Simulation summary

1. isolated Na⁰–Hg⁰ atom pair, lowest electronic state found, relative to the separate atoms: scalar-relativistic ωB97M-V (remark: not checked against measurements) interaction energy (1.2 Å apart) 49.95 eV, interaction energy (1.3 Å apart) 33.32 eV, interaction energy (1.4 Å apart) 22.57 eV, interaction energy (1.5 Å apart) 15.50 eV, interaction energy (1.6 Å apart) 10.79 eV, interaction energy (1.8 Å apart) 5.373 eV
2. isolated B⁰–Si⁰ atom pair, lowest electronic state found, relative to the separate atoms: scalar-relativistic PBE0 (remark: not checked against measurements) interaction energy (1.3 Å apart) 4.176 eV, interaction energy (1.4 Å apart) 1.177 eV, interaction energy (1.5 Å apart) -0.828 eV, interaction energy (1.6 Å apart) -2.250 eV
3. neutral S atom interacting with a second neutral S atom in vacuum, lowest electronic state found, relative to the separate atoms: scalar-relativistic MP2 (remark: not checked against measurements) interaction energy (1 Å apart) 69.72 eV, interaction energy (1.1 Å apart) 42.48 eV, interaction energy (1.2 Å apart) 24.13 eV, interaction energy (1.3 Å apart) 12.28 eV, interaction energy (1.4 Å apart) 4.839 eV, interaction energy (1.5 Å apart) 0.315 eV
4. an isolated pair of neutral Co and Kr atoms, lowest electronic state found, relative to the separate atoms: scalar-relativistic r2SCAN (remark: not checked against measurements; r2SCAN's free Co atom has a configuration that isn't the lowest in CCSD(T)) interaction energy (1.5 Å apart) 11.65 eV, interaction energy (1.6 Å apart) 7.479 eV, interaction energy (1.8 Å apart) 3.160 eV, interaction energy (2 Å apart) 1.346 eV, interaction energy (2.2 Å apart) 0.494 eV, interaction energy (2.4 Å apart) 0.161 eV
5. isolated K⁰–Sn⁰ atom pair, lowest electronic state found, relative to the separate atoms: scalar-relativistic r2SCAN (remark: not checked against measurements) interaction energy (0.6 Å apart) 991.5 eV, interaction energy (0.7 Å apart) 584.2 eV, interaction energy (0.8 Å apart) 359.9 eV, interaction energy (0.9 Å apart) 233.7 eV, interaction energy (1 Å apart) 157.5 eV, interaction energy (1.1 Å apart) 108.3 eV
6. isolated N⁰–Ga⁰ atom pair, lowest electronic state found, relative to the separate atoms: scalar-relativistic Hartree-Fock (remark: not checked against measurements) interaction energy (0.125 Å apart) 10352.1 eV, interaction energy (0.15 Å apart) 7457.0 eV, interaction energy (0.2 Å apart) 4225.9 eV, interaction energy (0.25 Å apart) 2638.5 eV, interaction energy (0.3 Å apart) 1778.5 eV, interaction energy (0.35 Å apart) 1248.4 eV
7. isolated H⁰–W⁰ atom pair, lowest electronic state found, relative to the separate atoms: scalar-relativistic r2SCAN (remark: not checked against measurements) interaction energy (0.3 Å apart) 498.2 eV, interaction energy (0.35 Å apart) 342.2 eV, interaction energy (0.4 Å apart) 243.2 eV
8. an isolated pair of neutral Ar and Au atoms, lowest electronic state found, relative to the separate atoms: scalar-relativistic MP2 (remark: not checked against measurements) interaction energy (2.8 Å apart) 0.104 eV, interaction energy (3 Å apart) 0.028 eV
9. isolated S⁰–Pb⁰ atom pair, lowest electronic state found, relative to the separate atoms: scalar-relativistic r2SCAN (remark: not checked against measurements) interaction energy (0.3 Å apart) 7717.8 eV, interaction energy (0.35 Å apart) 5216.9 eV, interaction energy (0.4 Å apart) 3637.1 eV, interaction energy (0.45 Å apart) 2593.0 eV, interaction energy (0.5 Å apart) 1893.1 eV, interaction energy (0.6 Å apart) 1078.1 eV
10. isolated C⁰–Br⁰ atom pair, lowest electronic state found, relative to the separate atoms: scalar-relativistic PBE0 (remark: not checked against measurements) interaction energy (1.5 Å apart) -1.896 eV, interaction energy (1.6 Å apart) -3.031 eV
11. isolated Ca⁰–In⁰ atom pair, lowest electronic state found, relative to the separate atoms: scalar-relativistic CCSD(T) (remark: not checked against measurements) interaction energy (0.3 Å apart) 6708.1 eV, interaction energy (0.35 Å apart) 4519.4 eV, interaction energy (0.4 Å apart) 3173.5 eV, interaction energy (0.45 Å apart) 2303.2 eV, interaction energy (0.5 Å apart) 1719.5 eV, interaction energy (0.6 Å apart) 1002.6 eV
12. an isolated pair of neutral Be and Na atoms, lowest electronic state found, relative to the separate atoms: scalar-relativistic PBE0 (remark: not checked against measurements) interaction energy (0.6 Å apart) 91.54 eV, interaction energy (0.7 Å apart) 54.64 eV, interaction energy (0.8 Å apart) 34.07 eV, interaction energy (0.9 Å apart) 22.42 eV, interaction energy (1 Å apart) 15.60 eV, interaction energy (1.1 Å apart) 11.42 eV
13. isolated Zr⁰–Ag⁰ atom pair, lowest electronic state found, relative to the separate atoms: scalar-relativistic Hartree-Fock (remark: not checked against measurements) interaction energy (0.3 Å apart) 11087.6 eV, interaction energy (0.35 Å apart) 7604.6 eV, interaction energy (0.4 Å apart) 5309.4 eV, interaction energy (0.45 Å apart) 3747.2 eV, interaction energy (0.5 Å apart) 2731.2 eV, interaction energy (0.6 Å apart) 1563.9 eV
14. isolated O⁰–Sr⁰ atom pair, lowest electronic state found, relative to the separate atoms: scalar-relativistic ωB97M-V (remark: not checked against measurements) interaction energy (0.15 Å apart) 10078.9 eV, interaction energy (0.2 Å apart) 5886.5 eV, interaction energy (0.25 Å apart) 3778.6 eV, interaction energy (0.3 Å apart) 2495.7 eV, interaction energy (0.35 Å apart) 1701.6 eV, interaction energy (0.4 Å apart) 1197.6 eV
15. isolated Ru⁰–Bi⁰ atom pair, lowest electronic state found, relative to the separate atoms: scalar-relativistic ωB97M-V (remark: not checked against measurements) interaction energy (0.4 Å apart) 8185.5 eV, interaction energy (0.45 Å apart) 5723.5 eV, interaction energy (0.5 Å apart) 4127.6 eV, interaction energy (0.6 Å apart) 2303.7 eV, interaction energy (0.7 Å apart) 1337.8 eV, interaction energy (0.8 Å apart) 793.9 eV
16. isolated Sb⁰–Bi⁰ atom pair, lowest electronic state found, relative to the separate atoms: scalar-relativistic MP2 (remark: not checked against measurements; lacks spin-orbit coupling, which matters here) interaction energy (1.2 Å apart) 155.5 eV, interaction energy (1.3 Å apart) 101.4 eV, interaction energy (1.4 Å apart) 66.64 eV, interaction energy (1.5 Å apart) 43.82 eV, interaction energy (1.6 Å apart) 28.53 eV, interaction energy (1.8 Å apart) 10.99 eV
17. isolated Tc⁰–Bi⁰ atom pair, lowest electronic state found, relative to the separate atoms: scalar-relativistic PBE0 (remark: not checked against measurements; lacks spin-orbit coupling, which matters here) interaction energy (1.2 Å apart) 133.2 eV, interaction energy (1.3 Å apart) 88.72 eV, interaction energy (1.4 Å apart) 59.09 eV, interaction energy (1.5 Å apart) 39.35 eV, interaction energy (1.6 Å apart) 25.49 eV, interaction energy (1.8 Å apart) 9.515 eV
18. isolated Li⁰–K⁰ atom pair, lowest electronic state found, relative to the separate atoms: scalar-relativistic ωB97M-V (remark: not checked against measurements) interaction energy (0.25 Å apart) 952.5 eV, interaction energy (0.3 Å apart) 656.5 eV, interaction energy (0.35 Å apart) 463.4 eV, interaction energy (0.4 Å apart) 334.6 eV, interaction energy (0.45 Å apart) 247.7 eV, interaction energy (0.5 Å apart) 188.1 eV
19. isolated Nb⁰–Cs⁰ atom pair, lowest electronic state found, relative to the separate atoms: scalar-relativistic ωB97M-V (remark: not checked against measurements) interaction energy (0.8 Å apart) 647.2 eV, interaction energy (0.9 Å apart) 417.1 eV, interaction energy (1 Å apart) 277.8 eV, interaction energy (1.1 Å apart) 187.9 eV, interaction energy (1.2 Å apart) 127.9 eV, interaction energy (1.3 Å apart) 88.13 eV
20. isolated Rh⁰–Cs⁰ atom pair, lowest electronic state found, relative to the separate atoms: scalar-relativistic MP2 (remark: not checked against measurements) interaction energy (0.35 Å apart) 9134.5 eV, interaction energy (0.4 Å apart) 6330.4 eV, interaction energy (0.45 Å apart) 4581.6 eV, interaction energy (0.5 Å apart) 3399.8 eV, interaction energy (0.6 Å apart) 1927.5 eV, interaction energy (0.7 Å apart) 1114.9 eV
21. an isolated pair of neutral Rh and W atoms, lowest electronic state found, relative to the separate atoms: scalar-relativistic Hartree-Fock (remark: not checked against measurements; lacks spin-orbit coupling, which matters here) interaction energy (1.1 Å apart) 140.9 eV, interaction energy (1.2 Å apart) 85.99 eV, interaction energy (1.3 Å apart) 52.63 eV, interaction energy (1.4 Å apart) 32.11 eV, interaction energy (1.5 Å apart) 19.66 eV, interaction energy (1.6 Å apart) 12.25 eV
22. isolated Ar⁰–Tl⁰ atom pair, lowest electronic state found, relative to the separate atoms: scalar-relativistic ωB97M-V (remark: not checked against measurements; lacks spin-orbit coupling, which matters here) interaction energy (2.8 Å apart) 0.242 eV, interaction energy (3 Å apart) 0.086 eV, interaction energy (3.25 Å apart) 0.004 eV
23. an isolated pair of neutral P and Ti atoms, lowest electronic state found, relative to the separate atoms: scalar-relativistic LDA (remark: not checked against measurements) interaction energy (1 Å apart) 66.11 eV, interaction energy (1.1 Å apart) 40.15 eV, interaction energy (1.2 Å apart) 24.45 eV, interaction energy (1.3 Å apart) 14.76 eV, interaction energy (1.4 Å apart) 8.048 eV, interaction energy (1.5 Å apart) 3.228 eV
24. isolated Ni⁰–As⁰ atom pair, lowest electronic state found, relative to the separate atoms: scalar-relativistic MP2 (remark: not checked against measurements; far from CCSD(T), as second order isn't enough) interaction energy (1.3 Å apart) 18.45 eV, interaction energy (1.4 Å apart) 9.311 eV, interaction energy (1.5 Å apart) 3.506 eV, interaction energy (1.6 Å apart) -0.155 eV, interaction energy (1.8 Å apart) -3.735 eV